With PBEsol, we obtain for NbGe (space group Pnma, orthorhombic) a bulk modulus K of 173 GPa.
Calculations on La3V2O8(AsO4) (space group C2/c, monoclinic) with r2SCAN yield a bulk modulus K of 136 GPa.
Calculations on WRe14Ru (space group P-6m2, hexagonal) with r2SCAN yield a bulk modulus K of 376 GPa.
With r²SCAN+U+rVV10, we obtain for NiO2 (space group C2/m, monoclinic) a bulk modulus K of 203 GPa.
Calculations on Al2BiP (space group I-42d, tetragonal) with r2SCAN yield a bulk modulus K of 64 GPa.
Calculations on HfPtSb (space group F-43m, cubic) with r²SCAN+rVV10 yield a bulk modulus K of 141 GPa.
With r2SCAN, we obtain for SrPd3Ag2 (space group P6/mmm) a bulk modulus K of 100 GPa.
With r2SCAN, we obtain for Mg6MnS8 (space group Fm-3m) a bulk modulus K of 71 GPa.
Calculations on Be6SiO8 (space group Pmn21, orthorhombic) with r2SCAN yield a bulk modulus K of 185 GPa.
Calculations on AgMgBe2AlTe5 (space group P1, triclinic) with r²SCAN+rVV10 yield a bulk modulus K of 51 GPa.
Calculations on MgTiSb2F12 (space group P3, trigonal) with r²SCAN+rVV10 yield a bulk modulus K of 28 GPa.
With PBEsol, we obtain for Ag3In8Ga (space group C2) a bulk modulus K of 58 GPa.
Calculations on La4Nd2O9 (space group C2/m, monoclinic) with r2SCAN yield a bulk modulus K of 119 GPa.
With r²SCAN+rVV10, we obtain for BeSiS3 (space group C2221, orthorhombic) a bulk modulus K of 61 GPa.
Calculations on Te2Se (space group C2, monoclinic) with r²SCAN+D3 yield a bulk modulus K of 22 GPa.
With r²SCAN+rVV10, we obtain for AlSi4As (space group P3m1) a bulk modulus K of 89 GPa.
Calculations on AgBe3AlO5 (space group R3m) with r2SCAN yield a bulk modulus K of 202 GPa.
Calculations on Gd2CoIrB4 (space group Pmn21, orthorhombic) with r²SCAN+rVV10 yield a bulk modulus K of 172 GPa.
With PBEsol, we obtain for Tc2OsC (space group P-6m2, hexagonal) a bulk modulus K of 390 GPa.
Calculations on Zr2MoN2 (space group P4/nmm, tetragonal) with r2SCAN yield a bulk modulus K of 262 GPa.
Calculations on Zr2AlSi (space group Amm2, orthorhombic) with r²SCAN+rVV10 yield a bulk modulus K of 131 GPa.
With r2SCAN, we obtain for Y4CN (space group Imma, orthorhombic) a bulk modulus K of 79 GPa.
With r2SCAN, we obtain for BeSi2C2 (space group P3m1, trigonal) a bulk modulus K of 173 GPa.
With r2SCAN, we obtain for Li2Ca3Pr3Zn4 (space group P4/mmm, tetragonal) a bulk modulus K of 31 GPa.
With r2SCAN, we obtain for MnCrN2 (space group P4/mmm, tetragonal) a bulk modulus K of 248 GPa.
Calculations on LiMgPtCd (space group F-43m, cubic) with r²SCAN+rVV10 yield a bulk modulus K of 84 GPa.
Calculations on TaGeAs (space group P4/nmm, tetragonal) with r2SCAN yield a bulk modulus K of 158 GPa.
Calculations on Ti5Sn3O (space group P63/mcm) with r²SCAN+rVV10 yield a bulk modulus K of 133 GPa.
With r²SCAN+rVV10, we obtain for SnSe2 (space group R-3m, rhombohedral) a bulk modulus K of 31 GPa.
Calculations on KAl11O17 (space group P63/mmc, hexagonal) with r2SCAN yield a bulk modulus K of 168 GPa.
With r2SCAN, we obtain for LuBi3O6 (space group R-3, rhombohedral) a bulk modulus K of 60 GPa.
With r2SCAN, we obtain for Ba2ZrPoO6 (space group Fm-3m, cubic) a bulk modulus K of 144 GPa.